First-principles data

compound	symmetry	case	method	remark	result
(0001)-oriented α-Al2O3 with a hydroxylated surface (15.3 bridging OH sites/nm²)	-	band of the symmetric C-H stretch of CH3 bonded to C (one mode per cell) at the reacting site after the step O-H* + Si(nPr)Cl3 → O-Si(nPr)Cl2* + HCl, 1.4 nm² cell	r2SCAN+rVV10	the product may have lower forms	average bond length for the stretching mode 1.096 Å; bond-projected interatomic force constant in Cartesian coordinates 29.1 eV/Å²
monoclinic HfO2	P2_1/c, no. 14	(In_Hf + Cu_i) complex, charge -1, spin 1/2, about C1 symmetry	HSE06 hybrid DFT	this charge is never the stable one	total net spin on copper atoms 0.26 electrons; total net spin on hafnium atoms 0.37 electrons; total net spin on indium atoms 0.00 electrons; total net spin on oxygen atoms 0.36 electrons
the aqueous cleavage of the Ge-Ge bond of GeH2(GeH3)-GeH3 (a cluster model of germanium) by HF	-	no further explicit waters, etchant at 1 mol/L, direct path with no adduct	DLPNO-CCSD(T)/CBS//B3LYP-D4 plus ωB97M-V/SMD solvation	this method missed its lab check	ΔGRC relative to isolated reactants (T = 25 °C) 22.4 kJ/mol; Gibbs energy of the transition state relative to the separated reactants (Ge-F forming, Ge-Ge breaking and H transfer, 25 °C) 208.9 kJ/mol; G_rel of the product complex (25 °C, reference: infinitely separated reactants) 12.7 kJ/mol
InP	-	Hf_In, charge +1	r2SCAN meta-GGA	such values missed their lab check, which had only other elements; one k-point can split like atoms by about 0.3 eV	ΔEB(P 2p) relative to the perfect crystal (initial state, mean of 4 atoms 2.5 Å from the defect centre) 0.13 eV; ΔEB(In 3d) relative to the perfect crystal (initial state, mean of 12 atoms 4.2 Å from the defect centre) 0.33 eV